Task: estimate the HSE06 result for Mg-site Cu (site 3 of 3) in Ca$_2$Mg$_9$La intermetallic in C2/m (1 in 27).
Answer: energy of substitution 0.17 eV

Q: What does r2SCAN give for Pd substituting for Pt in BaMgPt2Al in I-4m2 (1 in 10)?
A: The energy of substitution is 0.67 eV.

Q: What does PBEsol give for vanadium-site Mn (site 1 of 5) in V$_{11}$Ru intermetallic in C2/m (1 in 22)?
A: The energy of substitution is -0.61 eV.

Q: What does PET-OMat-S (machine-learned potential) give for Te substituting for I in NaH4O2I in P-1 (1 in 6)?
A: The energy of substitution is 2.13 eV.

Task: estimate the HSE06 result for Ni-site Mn in CuNiIrS$_4$ (copper nickel iridium sulfide) in Imma (1 in 4) (remark: doubtful: it includes the strain energy of another functional's geometry).
Answer: energy of substitution -0.82 eV

Task: estimate the r2SCAN result for W-site In (site 2 of 2) in tungsten mononitride (WN) in P6$_3$mc (1 in 16).
Answer: energy of substitution 3.14 eV

Task: estimate the PBEsol result for Bi-site Ge in Y$_2$BiO$_2$ (yttrium bismuth oxide) in I4/mmm (1 in 5).
Answer: energy of substitution 1.07 eV

Task: estimate the PBEsol result for Au-site Hg in L10 AuCu (1 in 16) (remark: doubtful: two programs disagree under PBEsol).
Answer: energy of substitution 0.43 eV

Q: What does PET-OMAD-S (machine-learned potential) give for Cd-site Zr in cadmium carbodiimide (CdCN$_2$) in R$\bar{3}$m (1 in 8)?
A: The energy of substitution is -3.07 eV.

Task: estimate the r2SCAN result for Ta-site Y in L21 AlCo$_2$Ta (1 in 8).
Answer: energy of substitution 1.20 eV

Task: estimate the HSE06 result for Rh substituting for Ti in Ti3Al in P63/mmc (1 in 18) (remark: doubtful: it includes the strain energy of another functional's geometry).
Answer: energy of substitution -0.86 eV

Task: estimate the r²SCAN+SOC result for Sr-site Na in Sr$_2$Rh$_3$Sn intermetallic in R$\bar{3}$m (1 in 8) (remark: doubtful: it includes the strain energy of another functional's geometry).
Answer: energy of substitution 1.07 eV